compound, symmetry, case, method, remark, highest optical phonon frequency at Γ [1/cm]
SrZnAs, C2/m, -, GGA-PBEsol, without LO-TO splitting, 195
AlIrHfMg, "F-43m, No. 216", -, PBEsol+D3(BJ)-ATM, without LO-TO splitting, 350
In2Y2S, "R-3m, No. 166", +1% biaxial strain in the (0001) plane, PET-MAD-S 1.6 (machine-learned potential), without LO-TO splitting, 309
Pb4SnS3Se2, I4mm, -, GGA-PBEsol, without LO-TO splitting, 201
ordered Si0.5Sn0.5, "P63mc, No. 186", -0.5% biaxial strain in the (0001) plane, GFN1-xTB (tight binding), without LO-TO splitting, 364
Sc3GeSe2, "Immm, No. 71", +3% uniaxial strain along [100], r2SCAN meta-GGA, without LO-TO splitting, 252
NiAg8, I4/mmm, -, GGA-PBEsol, without LO-TO splitting, 176
Zn4Hg3Te7, "I-4m2, No. 119", -, r2SCAN meta-GGA, without LO-TO splitting, 186
AlSe, "R3m, No. 160", -, rev-vdW-DF2, without LO-TO splitting, 450
AuInSb2, "P-4m2, No. 115", -, HSE06 hybrid DFT, without LO-TO splitting, 193
BiSc2Se, "R-3m, No. 166", on the lattice of In2BiSe, GGA-PBEsol, without LO-TO splitting, 156
ordered Cs0.5Rb0.5HS, "Pm, No. 6", "+1.5% biaxial strain in the (100) plane, other dimensions held", PET-OMat-S (machine-learned potential), without LO-TO splitting, 2602